Computed values

crystal & symmetry & case & functional & result & experiment \\
\hline
Al$_{6}$Se$_{7}$ & P2$_{1}$/m & - & PET-OMAD-S (machine-learned potential) & lowest ω$_{opt}$(Γ) (< 0 if imaginary) 37.80 cm⁻¹ & - \\
CdZn$_{5}$S$_{3}$Se$_{3}$ & Cm & - & PET-OMat-S (machine-learned potential) & lowest ω$_{opt}$(Γ) (< 0 if imaginary) 36.58 cm⁻¹ & - \\
ordered W$_{0.5}$Mo$_{0.5}$Se$_{2}$ & Pmmn & -1% uniaxial strain along [010] & PBE+D3(BJ) & lowest ω$_{opt}$(Γ) (< 0 if imaginary) 29.99 cm⁻¹ & - \\
ZrRu$_{3}$C & Pm-3m & at 6 GPa & PBE+rVV10L & lowest ω$_{opt}$(Γ) (< 0 if imaginary) 167.6 cm⁻¹ & - \\
Li$_{2}$AuSn & F-43m & - & PBEsol & lowest ω$_{opt}$(Γ) (< 0 if imaginary) 116.4 cm⁻¹ & - \\
Ga2SeS & - & sheet & r²SCAN & lowest ω$_{opt}$(Γ) (< 0 if imaginary) 65.82 cm⁻¹ & - \\
LuNaSSe & I4$_{1}$md & +1.5% uniaxial strain along [110] & PBE & lowest ω$_{opt}$(Γ) (< 0 if imaginary) 49.12 cm⁻¹; average ε$_{∞}$ 6.081; orientationally averaged refractive index in the long-wavelength limit 2.466 & - \\
La$_{2}$Si$_{2}$O$_{7}$ & P2$_{1}$/m & +1.5% biaxial strain in the (001) plane & r²SCAN & lowest ω$_{opt}$(Γ) (< 0 if imaginary) 56.45 cm⁻¹; average ε$_{∞}$ 3.131; orientationally averaged refractive index in the long-wavelength limit 1.769 & unstrained La2Si2O7 (phase not stated): refractive index = 1.752 (at 589 nm, least principal value) \\
Cd2ZnSeTe2 & P3m1 & +1.5% biaxial strain in the (0001) plane & PBEsol & lowest ω$_{opt}$(Γ) (< 0 if imaginary) 30.14 cm⁻¹ & - \\
ordered HfGa$_{0.5}$Al$_{0.5}$ & Cmmm & - & PET-OMAD-S (machine-learned potential) & lowest ω$_{opt}$(Γ) (< 0 if imaginary) 55.04 cm⁻¹ & - \\
ordered Cd$_{0.5}$Hg$_{0.5}$S$_{0.5}$Te$_{0.5}$ & Pmm2 & - & PET-MAD-S 1.6 (machine-learned potential) & lowest ω$_{opt}$(Γ) (< 0 if imaginary) 15.62 cm⁻¹ & - \\
CaMg$_{2}$Bi$_{2}$ & P-3m1 & +1% biaxial strain in the (0001) plane & PET-OMAD-S (machine-learned potential) & lowest ω$_{opt}$(Γ) (< 0 if imaginary) 56.58 cm⁻¹ & - \\